DFT results

Q: What does GLLB-SC give for Ge2STe (space group Cm) (+2% biaxial strain in the (001) plane, other dimensions held)?
A: The harmonic average of the effective mass of holes over crystal directions is 0.359 m₀.

Task: estimate the GGA-PBE result for cubic Na3S4Sb (external pressure of 2 GPa).
Answer: harmonic average of the effective mass of holes over crystal directions 0.908 m₀